DFT results

| Compound | Symmetry | System | Theory | Remark | Result |
|---|---|---|---|---|---|
| In₂Ga₂Al₃N₇ | R3m | - | PBEsol | - | E_f -0.70 eV/atom |
| Ag₃Cu | P4/nmm | - | r²SCAN | - | N(E) within ~0.2 eV of EF 0.272 states/eV per atom |
| BaPt₄B₄ | I4/m | point defect Ga_B, 1/12 substitution | LDA | - | N(E) within ~0.4 eV of EF 0.267 states/eV per atom |
| ScFe₆Ge₄ (0001) | R3̄m | 19.6 Å thin film | r²SCAN | not the ground state | ⟨dNN⟩ 2.528 Å; slab thickness between the outermost nuclei 19.00 Å; shortest interatomic distance 2.483 Å |